Calculated properties

A B atom (bonded to 3 F, and to N of the surface) of intact adsorbed BF3 on (0001) surface of β-Si3N4 with NH2 and NH coverages of 6.0 and 6.0 nm⁻² (coverage = 0.67/nm2) was studied in r²SCAN ΔSCF on r²SCAN+rVV10 geometries (remark: not checked against measurements), where its core-level B 1s binding-energy shift (relative to B bonded to 3 F in gaseous BF3) equals -5.26 eV, its initial-state part of the B 1s shift (relative to B bonded to 3 F in gaseous BF3) equals -2.89 eV and its final-state (screening) part of the B 1s shift (relative to B bonded to 3 F in gaseous BF3) equals -2.37 eV.
A B atom (in BCl2; bonded to 2 Cl, and to Si of the surface) of the adsorbed product of the step Si-H* + BCl3 → Si-BCl2* + HCl on (2×1)-reconstructed Si(100) surface with each dimer atom capped by one H (coverage = 0.85/nm2) was studied in HSE06 ΔSCF on r²SCAN+rVV10 geometries (remark: not checked against measurements; the product may have lower forms; less sure, as electrons probably drifted into a level that the hole pulls down), where its core-level B 1s binding-energy shift (relative to B bonded to 3 Cl in gaseous BCl3) equals -4.01 eV.
A B atom (in BCl; bonded to Cl, and to 4 Mo of the surface) of reacted BCl3 (split into BCl (on Mo) and 2 × Cl (on Mo)) on bare Mo(110) (coverage 0.89 per nm²) was studied in PBEsol ΔSCF on r²SCAN+rVV10 geometries (remark: not checked against measurements; other products may be lower), where its core-level B 1s binding-energy shift (relative to B bonded to 3 Cl in gaseous BCl3, after adding the adsorbate-free surface's work function) equals -6.39 eV.
A B–Hf defect pair (B_Si–Hf_Si) in quartz (SiO2) (space group No. 154) (charge -1, atom: B with 4 O at 1.46 to 1.49 Å, part of the defect) was studied in PBEsol ΔSCF on r²SCAN geometries (remark: such values missed their lab check, which had only other elements), where its core-level B 1s binding-energy shift (relative to B on Si's site at charge -1) equals -0.37 eV.
Within r²SCAN ΔSCF on r²SCAN+rVV10 geometries, a B atom (bonded to 3 F, and to O of the surface) of intact adsorbed BF3 on 4H-SiC(0001) with each outermost Si capped by one OH (coverage = 1.02/nm2) (remark: not checked against measurements; an idealized termination) is found to have a core-level B 1s binding-energy shift (relative to B bonded to 3 F in gaseous BF3) of -3.51 eV, an initial-state part of the B 1s shift (relative to B bonded to 3 F in gaseous BF3) of -1.14 eV and a final-state (screening) part of the B 1s shift (relative to B bonded to 3 F in gaseous BF3) of -2.37 eV.
A vacancy of N in BN (space group F-43m) (charge +3, atom: B with 3 N at 1.46 Å, 1.9 Å from the defect) was studied in PBEsol ΔSCF on r²SCAN geometries (remark: such values missed their lab check, which had only other elements; less sure, as charge may have moved towards the hole), where its core-level B 1s binding-energy shift (relative to the perfect crystal) equals 2.19 eV.
A B atom (bonded to 3 H, and to 3 Ru of the surface) of intact adsorbed BH3 on Ru(0001), with a quarter layer of O in hcp hollows (2×2) (coverage 0.99 per nm²) was studied in PBEsol ΔSCF on r²SCAN+rVV10 geometries (remark: not checked against measurements; at best metastable, as a reacted form is lower), where its core-level B 1s binding-energy shift (relative to B bonded to 3 H in gaseous BH3, after adding the adsorbate-free surface's work function) equals -4.25 eV.
Within HSE06 ΔSCF on r²SCAN geometries, As on B's site in cubic BAs (space group F-43m) (charge +2, atom: B with 4 As at 2.05 to 2.07 Å, 3.4 Å from the defect) (remark: such values missed their lab check, which had only other elements) is found to have a core-level B 1s binding-energy shift (relative to the perfect crystal) of 0.88 eV.
A B atom (bonded to 3 Cl, and to 3 Cu of the surface) of intact adsorbed BCl3 on bare Cu(111) surface (coverage = 1.14/nm2) was studied in RPBE ΔSCF on r²SCAN+rVV10 geometries (remark: not checked against measurements), where its core-level B 1s binding-energy shift (relative to B bonded to 3 Cl in gaseous BCl3, after adding the adsorbate-free surface's work function) equals -3.63 eV.
A B atom (bonded to 3 Cl, and to O of the surface) of intact adsorbed BCl3 on clean MgO(100) (coverage = 0.71/nm2) was studied in HSE06 ΔSCF on r²SCAN+rVV10 geometries (remark: not checked against measurements; a bond of the surface opens), where its core-level B 1s binding-energy shift (relative to B bonded to 3 Cl in gaseous BCl3) equals -2.70 eV.
A B–vacancy defect pair (B_Ga–Vac_N) in GaN (charge +1, atom: B with 3 N at 1.53 Å, part of the defect) was studied in HSE06 ΔSCF on r²SCAN geometries (remark: such values missed their lab check, which had only other elements), where its core-level B 1s binding-energy shift (relative to B on Ga's site at charge 0) equals 0.45 eV.
A B atom (in BH; bonded to H, and to 3 Ir of the surface) of reacted BH3 (split into BH (on Ir) and 2 × H (on Ir)) on bare Ir(111) surface (coverage = 0.98/nm2) was studied in r²SCAN ΔSCF on r²SCAN+rVV10 geometries (remark: not checked against measurements; other products may be lower), where its core-level B 1s binding-energy shift (relative to B bonded to 3 H in gaseous BH3, after adding the adsorbate-free surface's work function) equals -3.84 eV, its initial-state part of the B 1s shift (relative to B bonded to 3 H in gaseous BH3, after adding the adsorbate-free surface's work function) equals 1.25 eV and its final-state (screening) part of the B 1s shift (relative to B bonded to 3 H in gaseous BH3, after adding the adsorbate-free surface's work function) equals -5.09 eV.
A B atom (in BCl; bonded to Cl, and to 2 O of the surface) of reacted BCl3 (split into BCl (on O) and 2 × Cl (on Zn)) on hydroxylated wurtzite ZnO(0001), with 5.6 bridging OH per nm² (coverage 0.92 per nm²) was studied in r²SCAN ΔSCF on r²SCAN+rVV10 geometries (remark: not checked against measurements; the slab has an unscreened polarization field; other products may be lower), where its core-level B 1s binding-energy shift (relative to B bonded to 3 Cl in gaseous BCl3) equals -4.17 eV, its initial-state part of the B 1s shift (relative to B bonded to 3 Cl in gaseous BCl3) equals -3.51 eV and its final-state (screening) part of the B 1s shift (relative to B bonded to 3 Cl in gaseous BCl3) equals -0.66 eV.
A B atom (in BCl2; bonded to 2 Cl, and to N of the surface) of reacted BCl3 (split into BCl2 (on Al and N) and Cl (on Al)) on bare AlN(10-10) (coverage 1.08 per nm²) was studied in r²SCAN ΔSCF on r²SCAN+rVV10 geometries (remark: not checked against measurements; other products may be lower; less sure, as electrons probably drifted into a level that the hole pulls down), where its core-level B 1s binding-energy shift (relative to B bonded to 3 Cl in gaseous BCl3) equals -1.92 eV and its final-state (screening) part of the B 1s shift (relative to B bonded to 3 Cl in gaseous BCl3) equals -1.69 eV.
A B atom (in BCl2; bonded to 2 Cl, and to O of the surface) of reacted BCl3 (split into BCl2 (on O and Zn) and Cl (on Ga)) on bare a-InGaZnO4 (coverage = 0.86/nm2) was studied in PBEsol ΔSCF on r²SCAN+rVV10 geometries (remark: not checked against measurements; one small patch, and a learned potential made the glass; other products may be lower), where its core-level B 1s binding-energy shift (relative to B bonded to 3 Cl in gaseous BCl3) equals -1.17 eV.
Within r²SCAN ΔSCF on r²SCAN+rVV10 geometries, a B atom (bonded to 3 Cl, and to O of the surface) of intact adsorbed BCl3 on bare α-Al2O3 (0001) substrate (coverage = 0.73/nm2) (remark: not checked against measurements; at best metastable, as a reacted form is lower; a bond of the surface opens) is found to have a core-level B 1s binding-energy shift (relative to B bonded to 3 Cl in gaseous BCl3) of -0.78 eV, an initial-state part of the B 1s shift (relative to B bonded to 3 Cl in gaseous BCl3) of 0.39 eV and a final-state (screening) part of the B 1s shift (relative to B bonded to 3 Cl in gaseous BCl3) of -1.17 eV.
A B atom (bonded to 3 Cl, and to O of the surface) of intact adsorbed BCl3 on hydroxylated monoclinic HfO2(-111), with 2.3 terminal OH and 2.3 bridging OH per nm² (coverage 0.76 per nm²) was studied in HSE06 ΔSCF on r²SCAN+rVV10 geometries (remark: not checked against measurements; a bond of the surface opens), where its core-level B 1s binding-energy shift (relative to B bonded to 3 Cl in gaseous BCl3) equals -2.14 eV.
A B atom (in BCl2; bonded to 2 Cl, and to Ge of the surface) of reacted BCl3 (split into BCl2 (on Ge) and Cl (on Ge)) on clean Ge(100)-p(2×2) surface with asymmetric dimers (coverage = 0.78/nm2) was studied in r²SCAN ΔSCF on r²SCAN+rVV10 geometries (remark: not checked against measurements; other products may be lower; less sure, as electrons probably drifted into a level that the hole pulls down), where its core-level B 1s binding-energy shift (relative to B bonded to 3 Cl in gaseous BCl3) equals -4.07 eV and its final-state (screening) part of the B 1s shift (relative to B bonded to 3 Cl in gaseous BCl3) equals -3.03 eV.
Within RPBE ΔSCF on r²SCAN+rVV10 geometries, a B atom (in BF2; bonded to 2 F, and to Si of the surface) of reacted BF3 (split into BF2 (on Si) and F (on Si)) on clean NiSi(010) (Pnma setting, b the shortest axis) (coverage = 0.89/nm2) (remark: not checked against measurements; the thin slab distorts; the surface is metastable, as it has a lower form; other products may be lower) is found to have a core-level B 1s binding-energy shift (relative to B bonded to 3 F in gaseous BF3, after adding the adsorbate-free surface's work function) of -6.41 eV.
A B atom (in B2H4; bonded to 3 H and B, and to Ru of the surface) of reacted B2H6 (split into B2H4 (on Ru) and 2 × H (on Ru)) on clean RuAl(110) (coverage = 1.00/nm2) was studied in PBEsol ΔSCF on r²SCAN+rVV10 geometries (remark: not checked against measurements; other products may be lower), where its core-level B 1s binding-energy shift (relative to B bonded to 4 H and B in gaseous B2H6, after adding the adsorbate-free surface's work function) equals -3.76 eV.
Within PBEsol ΔSCF on r²SCAN+rVV10 geometries, a B atom (bonded to 4 H and B) of intact adsorbed B2H6 on bare, unpassivated (001) surface of the C54 polymorph of TiSi2 (coverage = 0.64/nm2) (remark: not checked against measurements; the thin slab distorts; the surface is metastable, as it has a lower form; at best metastable, as a reacted form is lower; a charge-transfer final state, so the main line may lie higher) is found to have a core-level B 1s binding-energy shift (relative to B bonded to 4 H and B in gaseous B2H6, after adding the adsorbate-free surface's work function) of -3.55 eV.
A B atom (bonded to 4 H and B, and to 2 W of the surface) of intact adsorbed B2H6 on bare W(110) surface (coverage = 0.88/nm2) was studied in RPBE ΔSCF on r²SCAN+rVV10 geometries (remark: not checked against measurements; partly dissociated, with a bond stretched by over 18%; at best metastable, as a reacted form is lower), where its core-level B 1s binding-energy shift (relative to B bonded to 4 H and B in gaseous B2H6, after adding the adsorbate-free surface's work function) equals -1.71 eV.
Within r²SCAN ΔSCF, a B-for-Si substitution in zinc-blende Si0.5Ge0.5 (an ordered alloy, charge -1, atom: B with 4 Ge at 2.14 to 2.15 Å, part of the defect) (remark: such values missed their lab check, which had only other elements; metastable, as the same atoms form a lower defect; one k-point can split like atoms by about 0.3 eV) is found to have a core-level B 1s binding-energy shift (relative to B on Ge's site at charge -1) of 0.40 eV, an initial-state part of the B 1s shift (relative to B on Ge's site at charge -1) of 0.61 eV and a final-state (screening) part of the B 1s shift (relative to B on Ge's site at charge -1) of -0.21 eV.